Simulation summary

crystal	system	functional	remark	result
In-Ga-Zn oxide (amorphous, 1:3:2 metal atomic ratio)	O atom (bonded to 3 Ga; 2.71 Å from the defect) at an O vacancy holding one H (charge +1; as H on metal; the missing O was bonded to 3 Ga; nearest metals Ga at 1.7 Å, Ga at 1.9 Å, Ga at 2.0 Å, Zn at 3.5 Å and Zn at 3.5 Å)	LAK on r2SCAN geometries	such values missed their lab check; a learned potential made the glass	oxygen-17 quadrupolar coupling C_Q 5.86 MHz
In2O3 with an amorphous structure	O atom (bonded to 4 In; 3.09 Å from the defect) at an O vacancy (charge 0; the missing O was bonded to 3 In; nearest metals In at 1.7 Å, In at 2.0 Å, In at 2.6 Å, In at 3.8 Å and In at 3.8 Å)	HSE06 on r2SCAN geometries	such values missed their lab check; a learned potential made the glass; it may ionize in a larger cell	oxygen-17 quadrupolar coupling C_Q 2.69 MHz
amorphous In-Ga oxide (In:Ga = 1:1)	O atom (bonded to 3 In and 1 Ga; to 2 In and 1 Ga without the defect; 2.98 Å from the defect) at an O vacancy holding two H (charge 0; as two H on metals; the missing O was bonded to 1 In and 2 Ga; nearest metals Ga at 1.9 Å, Ga at 2.0 Å, In at 2.2 Å, In at 3.2 Å and Ga at 3.2 Å)	LAK on r2SCAN geometries	such values missed their lab check; a learned potential made the glass	oxygen-17 quadrupolar coupling C_Q 2.26 MHz
amorphous In-Zn mixed oxide with a molar In-to-Zn ratio of 1:1	O atom (bonded to 3 In and 1 Zn; 3.91 Å from the defect) at interstitial H (charge -1; as a hydroxyl; nearest metals In at 2.6 Å, In at 2.7 Å, In at 2.7 Å, Zn at 2.9 Å and Zn at 3.1 Å)	HSE06 on r2SCAN geometries	such values missed their lab check; a learned potential made the glass; metals trap two of the electrons, and in HSE06 such forms are almost never as stable as charge +1; includes a lasting rearrangement of the glass	oxygen-17 quadrupolar coupling C_Q -1.75 MHz
In-Ga-Zn oxide (amorphous, 3:1:1 metal atomic ratio)	O atom (bonded to 3 In and 1 Ga; 3.41 Å from the defect) at an O vacancy holding two H (charge +2; as one H on metal and a hydroxyl; the missing O was bonded to 2 In and 2 Zn; nearest metals In at 2.0 Å, Zn at 2.2 Å, In at 2.4 Å, Zn at 2.7 Å and Zn at 3.1 Å)	LAK on r2SCAN geometries	such values missed their lab check; a learned potential made the glass	oxygen-17 quadrupolar coupling C_Q -1.57 MHz
In-Ga-Zn oxide (amorphous, 4:2:3 metal atomic ratio)	O atom (bonded to 1 In and 2 Ga; 2.59 Å from the defect) at interstitial H (charge +1; as a hydroxyl; nearest metals Ga at 2.4 Å, In at 2.7 Å, Ga at 2.8 Å, In at 2.8 Å and In at 2.8 Å)	LAK on r2SCAN geometries	such values missed their lab check; a learned potential made the glass	oxygen-17 quadrupolar coupling C_Q 5.65 MHz
In-Ga-Zn oxide (amorphous, 10:1:1 metal atomic ratio)	O atom (bonded to 3 In and 1 Zn; 3.29 Å from the defect) at an O vacancy (charge 0; the missing O was bonded to 3 In; nearest metals In at 1.8 Å, In at 1.8 Å, In at 3.0 Å, In at 3.2 Å and In at 3.5 Å)	HSE06 on r2SCAN geometries	such values missed their lab check; a learned potential made the glass	oxygen-17 quadrupolar coupling C_Q -2.66 MHz
amorphous InGaZnO4 of low density (5.53 g/cm³)	O atom (bonded to 1 Ga and 2 Zn; 3.03 Å from the defect) at an O vacancy holding one H (charge -1; as H on metal; the missing O was bonded to 1 In and 2 Zn; nearest metals Zn at 1.2 Å, In at 1.9 Å, Zn at 2.1 Å, Ga at 3.1 Å and Zn at 3.7 Å)	HSE06 on r2SCAN geometries	such values missed their lab check; a learned potential made the glass; metals trap two of the electrons, and in HSE06 such forms are almost never as stable as charge +1; includes a lasting rearrangement of the glass	oxygen-17 quadrupolar coupling C_Q 4.87 MHz
In-Ga-Zn oxide (amorphous, 1:4:1 metal atomic ratio)	O atom (bonded to 1 In, 1 Ga and 2 Zn; 3.78 Å from the defect) at an O vacancy holding two H (charge +2; as one H on metal and a hydroxyl; the missing O was bonded to 3 Ga; nearest metals Ga at 1.8 Å, Ga at 2.4 Å, Ga at 2.8 Å, Ga at 2.9 Å and Ga at 3.1 Å)	LAK on r2SCAN geometries	such values missed their lab check; a learned potential made the glass	oxygen-17 quadrupolar coupling C_Q -2.84 MHz
amorphous Ga-Zn oxide (Ga:Zn = 1:1)	O atom (bonded to 2 Ga and 1 Zn; 3.13 Å from the defect) at an O vacancy (charge +2; the missing O was bonded to 1 Ga and 3 Zn; nearest metals Zn at 2.0 Å, Zn at 2.3 Å, Zn at 2.5 Å, Ga at 3.2 Å and Ga at 3.2 Å)	HSE06 on r2SCAN geometries	such values missed their lab check; a learned potential made the glass; includes a lasting rearrangement of the glass	oxygen-17 quadrupolar coupling C_Q 5.21 MHz
In-Ga-Zn oxide (amorphous, 3:1:2 metal atomic ratio)	O atom (bonded to 1 Ga and 3 Zn; 3.15 Å from the defect) at interstitial H (charge -1; as a hydroxyl; nearest metals Ga at 2.5 Å, In at 2.8 Å, Zn at 2.8 Å, Zn at 3.2 Å and Ga at 3.3 Å)	LAK on r2SCAN geometries	such values missed their lab check; a learned potential made the glass; it may ionize in a larger cell; metals trap two of the electrons, and in HSE06 such forms are almost never as stable as charge +1	oxygen-17 quadrupolar coupling C_Q -1.14 MHz
In-Ga-Zn oxide (amorphous, 1:1:2 metal atomic ratio)	O atom (bonded to 2 In and 2 Zn at 1.91 to 2.20 Å), defect-free, quenched sample 3	LAK on r2SCAN geometries	such values missed their lab check; a learned potential made the glass; the sign means little, as η is near 1	oxygen-17 quadrupolar coupling C_Q -1.76 MHz
Ga2O3 with an amorphous structure	O atom (bonded to 3 Ga at 1.86 to 1.91 Å), defect-free, quenched sample 1	r2SCAN meta-GGA	such values missed their lab check; a learned potential made the glass	oxygen-17 quadrupolar coupling C_Q 4.42 MHz; EFG asymmetry parameter η 0.19
In-Ga-Zn oxide (amorphous, 3:2:1 metal atomic ratio)	O atom (bonded to 4 In; 3.69 Å from the defect) at an O vacancy (charge 0; the missing O was bonded to 2 In and 2 Ga; nearest metals In at 2.1 Å, In at 2.1 Å, Ga at 2.1 Å, Ga at 2.4 Å and In at 3.5 Å)	LAK on r2SCAN geometries	such values missed their lab check; a learned potential made the glass	oxygen-17 quadrupolar coupling C_Q 2.59 MHz
In-Ga-Zn oxide (amorphous, 2:2:1 metal atomic ratio)	O atom (bonded to 1 In, 2 Ga and 1 Zn; 3.81 Å from the defect) at interstitial H (charge -1; as H on metal; nearest metals In at 1.8 Å, In at 2.0 Å, Ga at 2.8 Å, In at 3.1 Å and Zn at 3.2 Å)	LAK on r2SCAN geometries	such values missed their lab check; a learned potential made the glass; usually not the lowest form at this charge	oxygen-17 quadrupolar coupling C_Q 3.77 MHz
In-Ga-Zn oxide (amorphous, 5:1:6 metal atomic ratio)	O atom (bonded to 4 In; to 3 In and 1 Zn without the defect; 3.39 Å from the defect) at an O vacancy holding one H (charge -1; as H on metal; the missing O was bonded to 2 In and 2 Zn; nearest metals In at 1.6 Å, In at 1.9 Å, In at 2.5 Å, Zn at 2.5 Å and Zn at 2.8 Å)	LAK on r2SCAN geometries	such values missed their lab check; a learned potential made the glass; it may ionize in a larger cell; metals trap two of the electrons, and in HSE06 such forms are almost never as stable as charge +1; includes a lasting rearrangement of the glass	oxygen-17 quadrupolar coupling C_Q -2.38 MHz